Calculated properties

- Ga₂Al₅P₇ (No. 160): r2SCAN meta-GGA orientationally averaged effective hole mass (harmonic average) 0.347 m_e
- Ba₃SrPb₂O₆ (No. 164): EV93 (remark: doubtful) orientationally averaged effective hole mass (harmonic average) 6.104 m_e
- Zn₃Mg₂S₄Se (No. 119): DFT (PBEsol) (remark: doubtful) orientationally averaged effective hole mass (harmonic average) 0.464 m_e
- Y2SeO6 (I-42m), -2% biaxial strain in the (110) plane: GLLB-SC (remark: doubtful) orientationally averaged effective hole mass (harmonic average) 1.875 m_e